Formula  Case  Method  Remark  Onset of the O K-edge absorption (where the cross-section reaches 0.25 Mb) [eV]  Centroid of the O K-edge absorption (over 528 to 548 eV) [eV]  Peak energy of the O K-edge absorption (1st of 3 peaks) [eV]  Peak energy of the O K-edge absorption (2nd of 3 peaks) [eV]  Peak energy of the O K-edge absorption (3rd of 3 peaks) [eV]
amorphous gallium zinc oxide with an atomic Ga:Zn ratio of 2:1  O atom (neighbours Ga at 1.85 Å (which has 5 O), Ga at 1.86 Å (4 O), Zn at 2.05 Å (5 O)), melt-quench model no. 3, without defects, 1 eV smearing, energy calibration from the experimental ZnO peak position  r2SCAN with half a core hole  such values missed their lab check; a learned potential made the glass  532.51  539.09  534.6  537.7  544.0